{"compound": "monoclinic Al₇Cu₂Ca₃", "space_group": "C2/m", "system": "Fe_Cu defect, on 1 of 6 sublattice sites", "method": "HSE", "mean density of states in a window of roughly ±0.4 eV centred on EF [states/eV per atom]": 0.329, "spin polarization near EF [%]": -2.70, "total spin moment per cell [μB]": 2.914, "maximum spin magnetic moment on a single atom [μB]": 2.921}